According to PBEsol, Sr4AsBr5 [No. 12] (remark: without LO-TO splitting) has a highest-frequency Γ mode without LO–TO splitting of 163 cm-1.
According to LDA, HgCoS2 [R-3m] (remark: without LO-TO splitting) has a highest-frequency Γ mode without LO–TO splitting of 407 cm-1.